Formula & Space group & System & Functional & Remark & Result \\
\hline
θ-aluminum(III) oxide & - & H$_\text{i}$–Ga$_\text{Al}$ center, charge 0, spin 1/2, on the Al site with 4 O at a mean 1.77 Å, about C1 symmetry, nucleus: O with 1 H at 1.49 Å and 3 Al at 1.79 to 1.93 Å, 1.49 Å from the atom with the most spin & r2SCAN on HSE06 geometries & this charge is never the stable one; in a test radical the isotropic part was over 25% off the all-electron value & isotropic ¹⁷O hyperfine coupling a -152 MHz; axial ¹⁷O hyperfine coupling b (A∥ = a + 2b) -32.5 MHz \\
baddeleyite-type hafnium(IV) oxide & - & Sn$_\text{Hf}$–Lu$_\text{Hf}$ center, charge +1, spin 1, about C1 symmetry, nucleus: O with 3 Hf at 2.03 to 2.16 Å, 2.79 Å from the atom with the most spin & r2SCAN on HSE06 geometries & in a test radical the isotropic part was over 25% off the all-electron value & isotropic ¹⁷O hyperfine coupling a -5.07 MHz; axial ¹⁷O hyperfine coupling b (A∥ = a + 2b) -5.45 MHz \\
α-quartz silicon(IV) oxide & P3$_2$21 & Zr$_\text{Si}$–C$_\text{Si}$ center, charge -1, spin 1/2, about C1 symmetry, nucleus: O with 1 C at 1.31 Å and 1 Zr at 2.00 Å, 1.31 Å from the atom with the most spin & r2SCAN on HSE06 geometries & a lower, rearranged state exists; in a test radical the isotropic part was over 25% off the all-electron value & isotropic ¹⁷O hyperfine coupling a -78.0 MHz; axial ¹⁷O hyperfine coupling b (A∥ = a + 2b) -16.2 MHz \\
cubic yttrium sesquioxide & - & Vac$_\text{O}$–N$_\text{O}$ center, charge +2, spin 1/2, about C1 symmetry, nucleus: O with 4 Y at 2.24 to 2.34 Å, 3.23 Å from the atom with the most spin & PBEsol on HSE06 geometries & - & isotropic ¹⁷O hyperfine coupling a -0.94 MHz; axial ¹⁷O hyperfine coupling b (A∥ = a + 2b) -1.98 MHz; quadrupole coupling eQVzz/h of ¹⁷O -0.61 MHz; net spin on the atom (in its Voronoi cell) 0.011 electrons \\
A-type lanthanum sesquioxide & - & Vac$_\text{O}$–Zr$_\text{La}$ center, charge +2, spin 1/2, on the O site with 4 La at a mean 2.39 Å, about C3v symmetry, nucleus: O with 6 La at 2.59 to 2.82 Å, 2.59 Å from the atom with the most spin, mean of 3 alike & r2SCAN on HSE06 geometries & in a test radical the isotropic part was over 25% off the all-electron value & isotropic ¹⁷O hyperfine coupling a -6.49 MHz; axial ¹⁷O hyperfine coupling b (A∥ = a + 2b) -0.84 MHz \\
HfZrO$_4$ (hafnium zirconate) & Pc & Ta$_\text{Hf}$–Sr$_\text{Hf}$ center, polar orthorhombic phase, Hf and Zr in alternate (001) planes, charge -2, spin 1/2, about C1 symmetry, nucleus: O with 1 Ta at 2.04 Å, 1 Zr at 2.13 Å and 1 Hf at 2.14 Å, 2.04 Å from the atom with the most spin & HSE06 & - & isotropic ¹⁷O hyperfine coupling a 3.92 MHz; axial ¹⁷O hyperfine coupling b (A∥ = a + 2b) -3.82 MHz; quadrupole coupling eQVzz/h of ¹⁷O 2.55 MHz; field-gradient asymmetry η 0.26; net spin on the atom (in its Voronoi cell) 0.042 electrons; net s spin on the atom (in its PAW sphere) -0.001 electrons \\
monoclinic ZrO2 & P21/c & La on Zr's site next to Y on Zr's site, charge -1, spin 1/2, about C1 symmetry, nucleus: O with 3 Zr at 2.14 to 2.25 Å and 1 La at 2.42 Å, 4.44 Å from the atom with the most spin & r2SCAN on HSE06 geometries & this charge is never the stable one; in a test radical the isotropic part was over 25% off the all-electron value & isotropic ¹⁷O hyperfine coupling a -4.29 MHz; axial ¹⁷O hyperfine coupling b (A∥ = a + 2b) -3.04 MHz \\
InGaZnO4 & P2/m & Co on Ga's site, Ga and Zn ordered in rows, charge -1, spin 3/2, about Cs symmetry, nucleus: O with 2 Zn at 1.94 Å, 1 Co at 2.00 Å and 1 Ga at 2.01 Å, 2.0 Å from the atom with the most spin & PBEsol on HSE06 geometries & - & isotropic ¹⁷O hyperfine coupling a -14.0 MHz; axial ¹⁷O hyperfine coupling b (A∥ = a + 2b) -3.39 MHz; quadrupole coupling eQVzz/h of ¹⁷O 0.95 MHz; net spin on the atom (in its Voronoi cell) 0.091 electrons \\
wurtzite gallium mononitride & P6$_3$mc & O$_\text{N}$–Fe$_\text{Ga}$ center, charge +1, spin 5/2, about Cs symmetry, nucleus: O with 3 Ga at 2.02 to 2.04 Å and 1 Fe at 2.03 Å, part of the defect, 2.03 Å from the atom with the most spin & r2SCAN on HSE06 geometries & in a test radical the isotropic part was over 25% off the all-electron value & isotropic ¹⁷O hyperfine coupling a -12.3 MHz; axial ¹⁷O hyperfine coupling b (A∥ = a + 2b) -2.22 MHz \\
HfSiO$_4$ (hafnium(IV) silicate) & I4$_1$/amd & H$_\text{i}$–P$_\text{Si}$ center, charge -1, spin 1/2, about C1 symmetry, nucleus: O with 1 P at 1.73 Å and 2 Hf at 2.09 to 2.12 Å, 1.73 Å from the atom with the most spin & PBEsol on HSE06 geometries & this charge is never the stable one & isotropic ¹⁷O hyperfine coupling a -65.9 MHz; axial ¹⁷O hyperfine coupling b (A∥ = a + 2b) -11.7 MHz; net spin on the atom (in its Voronoi cell) 0.085 electrons \\
β-Ga2O3 & C2/m & Fe on Ga's site next to Li on Ga's site, charge -2, spin 5/2, on the Ga site with 6 O at a mean 2.00 Å and the Ga site with 6 O at a mean 2.00 Å, about C1 symmetry, nucleus: O with 2 Ga at 1.82 to 1.84 Å and 1 Fe at 1.99 Å, 1.99 Å from the atom with the most spin & r2SCAN on HSE06 geometries & in a test radical the isotropic part was over 25% off the all-electron value & isotropic ¹⁷O hyperfine coupling a -17.9 MHz; axial ¹⁷O hyperfine coupling b (A∥ = a + 2b) -1.90 MHz \\
rutile (titanium(IV) oxide) & - & Co$_\text{Ti}$, charge +1, spin 1, about C1 symmetry, nucleus: O with 3 Ti at 1.93 to 1.98 Å, 2.81 Å from the atom with the most spin & PBEsol on HSE06 geometries & this charge is never the stable one & isotropic ¹⁷O hyperfine coupling a -1.97 MHz; axial ¹⁷O hyperfine coupling b (A∥ = a + 2b) -2.00 MHz; quadrupole coupling eQVzz/h of ¹⁷O 1.27 MHz; net spin on the atom (in its Voronoi cell) 0.025 electrons \\
rutile germanium(IV) oxide & - & Au$_\text{Ge}$, charge -1, spin 1, about D2h symmetry, nucleus: O with 2 Ge at 1.81 Å and 1 Au at 2.07 Å, 2.07 Å from the atom with the most spin, mean of 2 alike & r2SCAN on HSE06 geometries & in a test radical the isotropic part was over 25% off the all-electron value & isotropic ¹⁷O hyperfine coupling a -75.5 MHz; axial ¹⁷O hyperfine coupling b (A∥ = a + 2b) -9.99 MHz \\
MgO (magnesium monoxide) & Fm$\bar{3}$m & Ga$_\text{Mg}$–Ga$_\text{Mg}$ center, charge +1, spin 1/2, about C2v symmetry, nucleus: O with 2 Ga at 2.03 to 2.27 Å and 4 Mg at 2.05 to 2.21 Å, 2.27 Å from the atom with the most spin, mean of 2 alike & DD-PBE0 on HSE06 geometries & this charge is never the stable one & isotropic ¹⁷O hyperfine coupling a -146 MHz; axial ¹⁷O hyperfine coupling b (A∥ = a + 2b) -11.1 MHz; quadrupole coupling eQVzz/h of ¹⁷O -2.42 MHz; net spin on the atom (in its Voronoi cell) 0.082 electrons \\
B4 zinc monoxide & - & H$_\text{i}$–Ag$_\text{Zn}$ center, charge +1, spin 1/2, about Cs symmetry, nucleus: O with 4 Zn at 1.99 to 2.00 Å, 2.99 Å from the atom with the most spin & DD-PBE0 on HSE06 geometries & sensitive to the k-mesh & isotropic ¹⁷O hyperfine coupling a -3.76 MHz; axial ¹⁷O hyperfine coupling b (A∥ = a + 2b) -1.74 MHz; quadrupole coupling eQVzz/h of ¹⁷O -0.64 MHz; net spin on the atom (in its Voronoi cell) 0.010 electrons \\